Simulation summary

## PoGa2S4 in I4/m
r2SCAN meta-GGA results
ε∞ (isotropic average): 6.593
long-wavelength refractive index n∞ averaged over polarisation directions: 2.568
extraordinary minus ordinary refractive index: -0.357

## BaMg5P4 in P-3m1, +2.25% uniaxial strain along [1-100], other dimensions held
r2SCAN+D4 results
ε∞ (isotropic average): 7.684
long-wavelength refractive index n∞ averaged over polarisation directions: 2.772

## ordered MgSnSe1.5Te0.5 in Cm
GGA-PBEsol results
remark: doubtful
ε∞ (isotropic average): 18.41
long-wavelength refractive index n∞ averaged over polarisation directions: 4.291

## ordered Sr0.75Ca0.25S in Cmmm
r2SCAN+D3(BJ)-ATM results
ε∞ (isotropic average): 4.380
long-wavelength refractive index n∞ averaged over polarisation directions: 2.093

## Ba2ZnO2BrCl in Cm
GGA-PBEsol results
ε∞ (isotropic average): 3.758
long-wavelength refractive index n∞ averaged over polarisation directions: 1.938

## CsBiS2 in R3m
r2SCAN+D4 results
ε∞ (isotropic average): 6.942
long-wavelength refractive index n∞ averaged over polarisation directions: 2.635

## RbInGeBr6 in P312
DFT-LDA results
ε∞ (isotropic average): 3.658
long-wavelength refractive index n∞ averaged over polarisation directions: 1.913

## perovskite KTaO3, sheared by +5.4% between the [001] and [110] axes
GGA-PBEsol results
ε∞ (isotropic average): 5.481
long-wavelength refractive index n∞ averaged over polarisation directions: 2.341
lab value: unstrained KTaO3 (Pm-3m): electronic permittivity = 4.592, refractive index = 2.229 (single crystal, at 633 nm)

## ScF3 in Pm-3m
r2SCAN+D3(BJ)-ATM results
ε∞ (isotropic average): 2.123
long-wavelength refractive index n∞ averaged over polarisation directions: 1.457
extraordinary minus ordinary refractive index: 0.000
lab value: refractive index = 1.401 (at 589 nm, only one index listed)

## Ag7TaO6 in R3
r2SCAN+D3(BJ) results
remark: doubtful
ε∞ (isotropic average): 6.117
long-wavelength refractive index n∞ averaged over polarisation directions: 2.473

## Ca3Mg3N4 in C2
GGA-PBEsol results
remark: doubtful
ε∞ (isotropic average): 7.096
long-wavelength refractive index n∞ averaged over polarisation directions: 2.664

## ordered Cd2Sn0.5Si0.5O4 in F-43m
GGA-PBEsol results
remark: doubtful
ε∞ (isotropic average): 5.090
mean phonon thermal conductivity κph at a temperature of 300 K: 3.892 W/m·K
orientation-averaged phonon thermal conductivity at 300 K for isotopically pure material: 3.927 W/m·K
long-wavelength refractive index n∞ averaged over polarisation directions: 2.256

## AgLi4NBr2 in R-3m, using the NaLi4NBr2 cell parameters
r2SCAN meta-GGA results
remark: doubtful
ε∞ (isotropic average): 4.590
long-wavelength refractive index n∞ averaged over polarisation directions: 2.143

## NaAg3Br3I in Cm
r2SCAN meta-GGA results
ε∞ (isotropic average): 3.577
long-wavelength refractive index n∞ averaged over polarisation directions: 1.891

## NaCuC2 in P4/mmm, -1% (110) biaxial strain
r2SCAN meta-GGA results
remark: doubtful
ε∞ (isotropic average): 4.659
long-wavelength refractive index n∞ averaged over polarisation directions: 2.158

## K2SiN2 in I4/mmm
r2SCAN meta-GGA results
remark: doubtful
ε∞ (isotropic average): 3.176
long-wavelength refractive index n∞ averaged over polarisation directions: 1.782

## Zn2SiO4 in I-42m
r2SCAN+D3(BJ)-ATM results
ε∞ (isotropic average): 3.033
long-wavelength refractive index n∞ averaged over polarisation directions: 1.742
extraordinary minus ordinary refractive index: -0.011
lab value: Zn2SiO4 (rhombohedral, R-3): size of the birefringence = 0.02; Zn2SiO4 (willemite, R-3): refractive index = 1.7 (at 589 nm)

## MgCdZnO3 in P63mc
GGA-PBEsol results
remark: doubtful
ε∞ (isotropic average): 5.249
mean phonon thermal conductivity κph at a temperature of 300 K: 13.90 W/m·K
lattice thermal conductivity perpendicular to the c axis at 300 K: 17.14 W/m·K
phonon thermal conductivity along the c-axis at 300 K: 7.414 W/m·K
orientation-averaged phonon thermal conductivity at 300 K for isotopically pure material: 14.63 W/m·K
long-wavelength refractive index n∞ averaged over polarisation directions: 2.291

## K2CaPbO4 in P2/m
EV93 results
ε∞ (isotropic average): 3.780
long-wavelength refractive index n∞ averaged over polarisation directions: 1.944

## Sb3GaSe3STe2 in Cm
r2SCAN+D3(BJ) results
remark: doubtful
ε∞ (isotropic average): 15.92
long-wavelength refractive index n∞ averaged over polarisation directions: 3.990

## Ga3AlP2As2 in Fmm2
r2SCAN+D3(BJ)-ATM results
ε∞ (isotropic average): 9.588
long-wavelength refractive index n∞ averaged over polarisation directions: 3.096

## ZnMoO4 in P2_1/c, -1.5% (001) biaxial strain
GGA-PBEsol results
ε∞ (isotropic average): 2.441
long-wavelength refractive index n∞ averaged over polarisation directions: 1.562

## CdPb2S3 in Immm
GGA-PBEsol results
remark: doubtful
ε∞ (isotropic average): 14.47
long-wavelength refractive index n∞ averaged over polarisation directions: 3.804

## vacancy-ordered double perovskite Cs2SnBr6 in Fm-3m
GGA-PBEsol results
remark: doubtful
ε∞ (isotropic average): 3.641
long-wavelength refractive index n∞ averaged over polarisation directions: 1.908

## MgCdZn4Te6 in Pmm2
GGA-PBEsol results
remark: doubtful
ε∞ (isotropic average): 8.370
mean phonon thermal conductivity κph at a temperature of 300 K: 6.563 W/m·K
orientation-averaged phonon thermal conductivity at 300 K for isotopically pure material: 6.727 W/m·K
long-wavelength refractive index n∞ averaged over polarisation directions: 2.893

## Mg2LaNbO6 in R3
r2SCAN+D3(BJ) results
ε∞ (isotropic average): 4.189
long-wavelength refractive index n∞ averaged over polarisation directions: 2.047
extraordinary minus ordinary refractive index: -0.094

## B4As3P in Cm
GGA-PBEsol results
ε∞ (isotropic average): 9.634
long-wavelength refractive index n∞ averaged over polarisation directions: 3.104

## chalcopyrite AgAlS2 in I-42d
r2SCAN+D3(BJ)-ATM results
ε∞ (isotropic average): 5.287
long-wavelength refractive index n∞ averaged over polarisation directions: 2.299
extraordinary minus ordinary refractive index: -0.078
lab value: refractive index = 2.3 (chalcopyrite)

## CsRb2InBr4 in P2/m, [010] axis strained uniaxially by +2.4%
GGA-PBEsol results
ε∞ (isotropic average): 3.158
long-wavelength refractive index n∞ averaged over polarisation directions: 1.777

## ordered AgCl0.75Br0.25 in I-42m, [001] axis strained uniaxially by +1.5%
r2SCAN+D3(BJ)-ATM results
ε∞ (isotropic average): 3.679
long-wavelength refractive index n∞ averaged over polarisation directions: 1.918

## CsMg2Cd2P3 in P4mm
GGA-PBEsol results
remark: doubtful
ε∞ (isotropic average): 8.554
mean phonon thermal conductivity κph at a temperature of 300 K: 1.449 W/m·K
lattice thermal conductivity perpendicular to the c axis at 300 K: 1.912 W/m·K
phonon thermal conductivity along the c-axis at 300 K: 0.521 W/m·K
orientation-averaged phonon thermal conductivity at 300 K for isotopically pure material: 1.468 W/m·K
long-wavelength refractive index n∞ averaged over polarisation directions: 2.925

## Ca2MgAsClI2 in Pm
PBEsol+U results
remark: doubtful
ε∞ (isotropic average): 4.217
long-wavelength refractive index n∞ averaged over polarisation directions: 2.054